Simulation summary

Formula	Case	Method	Remark	¹⁷O QCC (C_Q) [MHz]	Electric field gradient asymmetry parameter
InGaZnO4 quenched into the amorphous state at 270 K ps⁻¹	O atom (bonded to 1 In, 1 Ga and 2 Zn; 3.23 Å from the defect) at interstitial H (charge +1; as a hydroxyl; nearest metals In at 2.4 Å, In at 2.6 Å, Zn at 2.8 Å, Zn at 2.8 Å and Ga at 2.8 Å)	r2SCAN	such values missed their lab check; a learned potential made the glass	-2.59	0.84